Calculated properties

* α-Al2O3 [R-3c], Mo on Al's site, charge -1, spin 1, about C3 symmetry, nucleus: Al with 6 O at 1.85 to 2.00 Å, 3.57 Å from the atom with the most spin, mean of 3 alike: HSE06 aluminum-27 nuclear quadrupole coupling eQV_zz/h -5.75 MHz, quadrupole asymmetry parameter 0.34, Voronoi atomic spin population ρ 0.003 electrons, Ns↑ − Ns↓ in the atom's PAW sphere 0.001 electrons, net p-electron spin within the atom's projector augmented-wave sphere 0.001 electrons, atomic d spin population ρd (PAW sphere) 0.001 electrons
* aluminium nitride (AlN), Cd_Al defect, charge +1, spin 1, about C1 symmetry, nucleus: Al with 4 N at 1.87 to 1.89 Å, 1.89 Å from the atom with the most spin, the higher in isotropic coupling's size of 2 such: r2SCAN on HSE06 geometries aluminum-27 nuclear quadrupole coupling eQV_zz/h 3.79 MHz, Voronoi atomic spin population ρ -0.001 electrons